Calculated properties

## Sr₄PSbICl [P1̄], P2/m order
DFT (r2SCAN) results
volume: 35.8 Å³ per atom